## Ti3Mo2Pt [P4/mmm]
r²SCAN results
remark: without LO-TO splitting
highest Γ-point phonon frequency: 300 cm⁻¹

## Os2O5 [C2/m, #12]
r²SCAN results
remark: without LO-TO splitting
highest Γ-point phonon frequency: 851 cm⁻¹

## Zr2CSi [P63/mmc]
HSE12 results
remark: without LO-TO splitting
highest Γ-point phonon frequency: 578 cm⁻¹

## NbTiSb [P4/nmm]
r2SCAN+D3(BJ)-ATM results
volume per atom: 18.8 Å3/atom

## monoclinic Cu2SiS3, +3% isotropic strain within the (001) plane
PBEsol results
volume per atom: 17.7 Å3/atom

## RbKO [F-43m]
LAK results
median optical excitation energy: 6.890 eV

## Rh9VTi2 [P-3m1, #164]
MACE-MPA-0 (machine-learned potential) results
v_t (polycrystal): 3.439 km/s
Debye temperature from elastic constants: 470.6 K

## Mn2Ni3Cu [P4/mmm]
HSEsol results
remark: doubtful: it relaxed to a cell whose proportions differ from the given one's by over 8%
N(E) within ~0.4 eV of E_F: 0.248 states/eV per atom
maximum local spin moment: 4.179 Bohr magnetons

## AuRhTe2 [R-3m]
MACE-MPA-0 (machine-learned potential) results
remark: without LO-TO splitting
highest Γ-point phonon frequency: 222 cm⁻¹

## Ru2WNbTa2 [Cmmm, #65]
HSE06 results
remark: without LO-TO splitting
highest Γ-point phonon frequency: 243 cm⁻¹

## Al3PAsSb [C222, #21], ε = -3% along [010], all other strain components zero
PBEsol results
energy relative to the unstrained structure: 6.972 meV/atom
axial stress under uniaxial loading (tensile positive): -3.059 GPa

## TiAgKRbOF5 [Imm2, #44]
HSE06 results
remark: without LO-TO splitting
highest Γ-point phonon frequency: 894 cm⁻¹